Calculated properties

1. TiMoGe in Pnma: r2SCAN average volume per atom 15.8 Å^3/atom
2. ZnNi₅Se₈ in F-43m, No. 216: r2SCAN mean atoms-in-molecules (AIM) charge on Zn 0.76 e, mean atoms-in-molecules (AIM) charge on Ni 0.56 e, mean atoms-in-molecules (AIM) charge on Se -0.45 e
3. Ba₂SnTaO₆ in I4/m, No. 87: r2SCAN maximum ρλ over the transport axes 30.2 ×10⁻¹⁶ Ω m²
4. RbYZnS₃ in Cmcm, No. 63: r2SCAN+rVV10 shifted to the HSE06 gap n(0) 2.15, ε_∞ 4.64, refractive index at 589 nm 2.24, long-wavelength birefringence 0.103, birefringence (λ = 589 nm) 0.122, Abbe no. 18
5. Rb₄CaPu₃O₁₂ in Im-3m, No. 229: r2SCAN+U absolute value of the nuclear quadrupole coupling constant of calcium 0.089 MHz, highest ν_NQR(Ca) 0.019 MHz
6. Y4Ir4Ga in C2/m: r2SCAN elastic constant C44 33.3 GPa, elastic constant C55 56.5 GPa, elastic constant C66 42.1 GPa, elastic constant C15 2.3 GPa, elastic constant C25 -7.4 GPa, elastic constant C35 -7.5 GPa
7. BaAgMgF₇ in P2₁/c, No. 14: r2SCAN average volume per atom 13.6 Å^3/atom
8. Tb₃Ag₃Ga₈ in Immm, No. 71: r2SCAN interband ε_2 at 3 eV 21, interband ε_2 at 5 eV 6.5
9. Mg₃Rh₂AuIn₃ in P-62m, No. 189: r2SCAN electric field gradient V_zz at Mg 1.13 ×10²¹ V/m², electric field gradient asymmetry η at the magnesium nucleus 0.79, absolute value of the nuclear quadrupole coupling constant of magnesium 5.43 MHz, highest ν_NQR(Mg) 1.49 MHz, electric field gradient V_zz at Rh 2.63 ×10²¹ V/m², electric field gradient asymmetry η at the rhodium nucleus 0.00
10. Zr₂Ni₃Pt₃ in Pmmm, No. 47: r2SCAN incompressibility 213 GPa
11. V4CP2N in P-3m1: r2SCAN mean atoms-in-molecules (AIM) basin volume for V 8.3 Å³, mean atoms-in-molecules (AIM) basin volume for C 10.9 Å³, mean atoms-in-molecules (AIM) basin volume for P 16.8 Å³, mean atoms-in-molecules (AIM) basin volume for N 10.1 Å³
12. CaPd2Zn2 in I4/mmm: r2SCAN absolute value of the nuclear quadrupole coupling constant of palladium 101 MHz, highest ν_NQR(Pd) 30.3 MHz, electric field gradient V_zz at Zn -2.72 ×10²¹ V/m², electric field gradient asymmetry η at the zinc nucleus 0.00, absolute value of the nuclear quadrupole coupling constant of zinc 8.03 MHz, highest ν_NQR(Zn) 2.41 MHz